Calculated properties

Formula  Symmetry  System  Method  Computed Eg [eV]
MgAlGaSe2Te2  C2  -  LDA  1.6
ordered Cd0.4Zn0.6Te0.1S0.3Se0.6  Pm  -  HSE06  1.9
ordered MoS0.5Se0.5Te  Cm  two-dimensional (2D) nanosheet, 4 monolayers  LDA  0.7
Pd7BiTe2  I4/mmm  (100) surface, 8.7 Å film  HSE06  0.0
Ir4Rh4Ni  I4/mmm  (100) surface, t_film = 8.0 Å  r²SCAN  0.0
Co2ZnSn4  R-3m  (10-11) surface, t_film = 3.6 Å  optPBE-vdW  0.0
ScHfGe4  Amm2  (010) surface, t_film = 7.6 Å  HSE06  0.0
Fr3K2AgP2  R-3m  -  HSE06  1.3